Simulation summary

crystal  space group  functional  share of sunlight that a flat surface absorbs [%]  plasmonic quality −ε1/ε2 at 633 nm  reflectance at 633 nm [%]  transmittance of daylight through a film 10 nm thick [%]  contrast of the reflectance between polarisations at 633 nm [points]  mean ε2 of the transitions between bands from 800 to 2500 nm
tetragonal intermetallic Zr$_{2}$Au  I4/mmm, no. 139  r²SCAN  41  0.03  60  19  1  38.0